Calculations on rhombohedral B2 P1 Sb1 (R3m) (P = 8 GPa) with OFR2 yield a volume of 14.0 Å³ per atom. Calculations on orthorhombic Bi1 Li1 Rb2 (Cmcm) (ε_biax = -1% in the (001) plane) with DFT-LDA yield a volume of 37.2 Å³ per atom. With GGA-PBEsol, we obtain for rhombohedral Ca2 Nb1 O6 Sc1 (R3̄) a volume of 12.2 Å³ per atom. With GGA-PBEsol, we obtain for tetragonal Au2 Cu1 Ta1 (P4mm) a volume of 15.7 Å³ per atom.